Relaxed structures from a DFT study of SiH3SiHSiH3 adsorbed on Si-terminated CoSi2(111) precovered with 5.4 Co per nm²

They can include metastable forms and reference structures, such as a clean host or a free molecule. Learned potentials proposed many of the starting structures, and made any amorphous part.

A slab (Co42H7Si75), relaxed in rev-vdW-DF2 with the first 54 atoms held:
124
Lattice="11.3475 0 0 -5.6737 9.8272 0 0 0 27.5" pbc="T T F"
Si 0 2.184 6
Si 3.783 2.184 6
Si 7.565 2.184 6
Si -1.891 5.46 6
Si 1.891 5.46 6
Si 5.674 5.46 6
Si -3.782 8.735 6
Si 0 8.735 6
Si 3.783 8.735 6
Co 1.891 1.092 6.772
Co 5.674 1.092 6.772
Co 9.456 1.092 6.772
Co 0 4.368 6.772
Co 3.783 4.368 6.772
Co 7.565 4.368 6.772
Co -1.891 7.643 6.772
Co 1.891 7.643 6.772
Co 5.674 7.643 6.772
Si 0 0 7.544
Si 3.783 0 7.544
Si 7.565 0 7.544
Si -1.891 3.276 7.544
Si 1.891 3.276 7.544
Si 5.674 3.276 7.544
Si -3.783 6.552 7.544
Si 0 6.552 7.544
Si 3.783 6.552 7.544
Si 1.891 1.092 9.088
Si 5.674 1.092 9.088
Si 9.456 1.092 9.088
Si 0 4.368 9.088
Si 3.783 4.368 9.088
Si 7.565 4.368 9.088
Si -1.891 7.643 9.088
Si 1.891 7.643 9.088
Si 5.674 7.643 9.088
Co 0 0 9.861
Co 3.783 0 9.861
Co 7.565 0 9.861
Co -1.891 3.276 9.861
Co 1.891 3.276 9.861
Co 5.674 3.276 9.861
Co -3.783 6.552 9.861
Co 0 6.552 9.861
Co 3.783 6.552 9.861
Si 0 2.184 10.633
Si 3.783 2.184 10.633
Si 7.565 2.184 10.633
Si -1.891 5.46 10.633
Si 1.891 5.46 10.633
Si 5.674 5.46 10.633
Si -3.782 8.735 10.633
Si 0 8.735 10.633
Si 3.783 8.735 10.633
Si -1.865 3.269 12.199
Si 1.919 3.261 12.176
Si 5.691 3.254 12.188
Si -3.747 6.528 12.196
Si 0.014 6.534 12.177
Si 3.81 6.516 12.176
Si -5.639 9.815 12.173
Si -1.864 9.824 12.176
Si 1.899 9.819 12.175
Co 7.57 2.177 12.943
Co 1.899 5.437 12.944
Co 5.701 5.424 12.948
Co -3.742 8.728 12.948
Co 0.003 8.72 12.948
Co 3.799 8.718 12.903
Co 0.036 2.174 12.955
Co 3.801 2.174 12.961
Co -1.861 5.453 12.99
Si 1.921 1.081 13.748
Si 9.461 1.089 13.683
Si 1.905 7.635 13.708
Si 5.698 7.615 13.67
Si 5.691 1.089 13.76
Si 0.005 4.355 13.772
Si 3.808 4.357 13.758
Si 7.59 4.353 13.777
Si -1.875 7.619 13.783
Si 3.758 8.673 15.134
Si 0.05 2.211 15.21
Si 3.818 2.186 15.231
Si 1.915 5.492 15.164
Si -3.717 8.715 15.207
Si 0.055 8.713 15.173
Si 7.566 2.153 15.266
Si -1.851 5.449 15.326
Si 5.69 5.42 15.273
Co 5.704 7.607 15.944
Co 9.464 1.072 15.954
Co 1.935 7.65 16.038
Co 1.958 1.088 16.116
Co 5.686 1.064 16.092
Co 0.04 4.321 16.128
Co 7.606 4.341 16.114
Co 3.787 4.367 16.084
Co -1.889 7.658 16.147
Si 5.68 9.792 16.454
Si 9.464 3.222 16.809
Si 5.726 3.288 16.764
Si 7.568 6.516 16.786
Si 7.626 0.049 16.904
Si -0.017 6.51 16.881
Si 3.863 6.579 16.872
Si 1.853 3.264 17.198
Si -1.882 9.786 17.202
Co 1.938 5.478 17.365
Co 0.059 8.717 17.381
Co 3.909 8.807 17.477
Co -0.033 1.977 17.605
Co 3.856 2.223 17.592
Co -3.947 8.756 17.626
Si 1.887 1.104 18.531
H -0.669 2.568 18.831
H 4.631 2.636 18.93
H -4.558 8.169 18.939
Si 5.519 9.464 18.906
H 4.095 8.347 18.954
Si 3.493 1.929 19.925
H 5.516 9.655 20.389
H 4.308 0.937 20.681
H 3.101 3.082 20.783

A slab (Co42H7Si75), relaxed in rev-vdW-DF2 with the first 54 atoms held:
124
Lattice="11.3475 0 0 -5.6737 9.8272 0 0 0 27.5" pbc="T T F"
Si 0 2.184 6
Si 3.783 2.184 6
Si 7.565 2.184 6
Si -1.891 5.46 6
Si 1.891 5.46 6
Si 5.674 5.46 6
Si -3.782 8.735 6
Si 0 8.735 6
Si 3.783 8.735 6
Co 1.891 1.092 6.772
Co 5.674 1.092 6.772
Co 9.456 1.092 6.772
Co 0 4.368 6.772
Co 3.783 4.368 6.772
Co 7.565 4.368 6.772
Co -1.891 7.643 6.772
Co 1.891 7.643 6.772
Co 5.674 7.643 6.772
Si 0 0 7.544
Si 3.783 0 7.544
Si 7.565 0 7.544
Si -1.891 3.276 7.544
Si 1.891 3.276 7.544
Si 5.674 3.276 7.544
Si -3.783 6.552 7.544
Si 0 6.552 7.544
Si 3.783 6.552 7.544
Si 1.891 1.092 9.088
Si 5.674 1.092 9.088
Si 9.456 1.092 9.088
Si 0 4.368 9.088
Si 3.783 4.368 9.088
Si 7.565 4.368 9.088
Si -1.891 7.643 9.088
Si 1.891 7.643 9.088
Si 5.674 7.643 9.088
Co 0 0 9.861
Co 3.783 0 9.861
Co 7.565 0 9.861
Co -1.891 3.276 9.861
Co 1.891 3.276 9.861
Co 5.674 3.276 9.861
Co -3.783 6.552 9.861
Co 0 6.552 9.861
Co 3.783 6.552 9.861
Si 0 2.184 10.633
Si 3.783 2.184 10.633
Si 7.565 2.184 10.633
Si -1.891 5.46 10.633
Si 1.891 5.46 10.633
Si 5.674 5.46 10.633
Si -3.782 8.735 10.633
Si 0 8.735 10.633
Si 3.783 8.735 10.633
Si 1.912 3.249 12.174
Si -1.867 3.259 12.195
Si 5.697 3.261 12.192
Si -3.761 6.535 12.195
Si 0.02 6.535 12.176
Si 3.814 6.535 12.178
Si -5.645 9.817 12.178
Si -1.88 9.818 12.172
Si 1.918 9.822 12.177
Co 1.917 5.43 12.922
Co 0.01 8.735 12.921
Co 3.817 8.73 12.929
Co 0.024 2.165 12.956
Co 3.791 2.164 12.959
Co 7.587 2.168 12.966
Co -1.867 5.448 12.957
Co 5.691 5.449 12.967
Co -3.766 8.729 12.955
Si 0.012 4.353 13.738
Si -1.879 7.63 13.736
Si 1.905 7.631 13.677
Si 1.9 1.073 13.764
Si 5.694 1.093 13.751
Si 9.471 1.091 13.76
Si 3.812 4.351 13.752
Si 7.583 4.357 13.758
Si 5.699 7.625 13.76
Si 1.924 5.474 15.146
Si 0.047 8.719 15.146
Si 3.765 2.149 15.199
Si 0.028 2.163 15.227
Si -3.766 8.733 15.226
Si 3.764 8.698 15.15
Si 7.582 2.152 15.284
Si 5.68 5.446 15.286
Si -1.846 5.456 15.268
Co 1.898 7.624 15.968
Co -1.871 7.651 16.05
Co 1.845 1.042 16.142
Co 5.683 1.077 16.077
Co 9.504 1.063 16.095
Co 0.045 4.34 16.056
Co 3.794 4.345 16.082
Co 7.59 4.352 16.085
Co 5.694 7.656 16.093
Si -1.881 3.272 16.715
Si -3.76 6.521 16.713
Si 7.576 0.066 16.848
Si 5.722 3.282 16.828
Si 3.864 6.494 16.845
Si -0.081 6.482 16.871
Si 1.91 3.336 16.991
Si -1.809 9.771 16.978
Si 5.643 9.779 17.155
Co 1.895 5.543 17.378
Co 0.094 8.662 17.381
Co 3.722 8.677 17.374
Co 3.779 2.151 17.5
Co -3.73 8.695 17.647
Co 0.016 2.204 17.651
Si 2.03 1.142 18.517
H -0.787 2.839 18.88
H -3.581 7.681 18.875
H 3.479 1.994 19.057
Si 0.329 2.084 19.876
Si -3.676 9.022 19.873
H -0.482 1.186 20.743
H 0.912 3.184 20.701
H -4.858 8.767 20.742
H -2.43 8.979 20.696
